DFT-PBEsol gives Hf3Si3N8 (space group Imm2) a calculated E_g of 1.45 eV.
DFT-PBEsol predicts that a (010) slab of NiPdGeSi (~12 Å thick, indexed on the ordered crystal's axes, outermost Ge replaced by Pt) has a calculated E_g of 0.00 eV.